Simulation summary

Calculations on BiZnBaH (P3m1) with DFT (r2SCAN) yield a V/N of 24.8 Å3/atom. With HSE12s, we obtain for Cu4W3NbTi4 (P-1) (under an applied pressure of 10 GPa) a V/N of 14.1 Å3/atom. With rVV10, we obtain for PbNi9Fe2 (P4/mmm) a V/N of 12.3 Å3/atom. Calculations on CaGeTe2 (R-3m) with PET-OMAD-S (machine-learned potential) yield a V/N of 28.9 Å3/atom.